Ga5AlPN2As3 in Pm; PBE+D3(BJ) (remark: doubtful: it includes the strain energy of another functional's geometry); energy of mixing ΔE_mix (reference states: Ga₅AlP₃As₃ and Ga₅AlN₃As₃, both in space group Pm): 53.94 meV/atom